Computed values

W2AlN (space group P63/mmc), neutral W-on-Al antisite, 32-atom cell, from the pure elements by SevenNet-l3i5 (machine-learned potential) -> defect formation energy 1.42 eV
orthorhombic HfO2(010) surface (space group Pca2_1), slab thickness = 10.0 Å by HSEsol -> calculated bandgap 5.05 eV [measured: HfO2 (phase not stated): band gap = 6.0 eV (gate dielectric)]
tetragonal AgMg2 (space group I4/mmm) by DFT-PBEsol -> unit cell dimension a 3.322 angstrom, unit-cell parameter c 10.38 angstrom, calculated density 4.533 g cm⁻³, ⟨dNN⟩ 2.826 angstrom, shortest interatomic distance 2.826 angstrom
monoclinic ordered Hf0.25Zr0.5Ti0.25Si (space group Pm) by DFT-PBE -> DOS within ~0.4 eV of EF 0.346 states/eV per atom
orthorhombic VNbTi2O8 (space group C222) by MS2 -> magnetization M 0.17 μB per atom
monoclinic ordered In0.5Sc0.25Al0.25N (space group Cm) by DFT-PBE -> V/N 14.2 A^3/atom
wurtzite CuI, Te replacing I, 1 out of 18 by PET-OMat-S+D3(BJ) (machine-learned potential) -> substitutional energy 0.76 eV
cubic Y3LaSe4 (space group Pm-3m), Lu replacing La, 1 out of 4 by PET-OMat-S (machine-learned potential) -> substitutional energy 0.33 eV
tetragonal LaC2 (space group I4/mmm), Ce replacing La, 1 out of 8 by LAK (remark: doubtful: it includes the strain energy of another functional's geometry) -> substitutional energy 0.26 eV
rhombohedral HfBaN2(11-20) surface (space group R3m), slab thickness = 5.5 Å by DFT-PBEsol -> CBM depth below vacuum 2.60 eV
Sc3In4GaBAl3N12 (space group P3), neutral Li interstitial, 24-atom cell by DFT-PBEsol -> largest atomic shift in the host crystal 0.225 angstrom
V3B4 (space group Immm) by DFT-PBE (remark: doubtful: it includes the strain energy of another functional's geometry) -> enthalpy of formation -0.82 eV/atom [measured: formation enthalpy = -486.6 kJ/mol (298 K)]